Calculated properties

formula & system & functional & net magnetic moment [μB per atom] \\
\hline
HfZrVSe₆ & two-dimensional crystal & GGA-PBEsol & 0.13 \\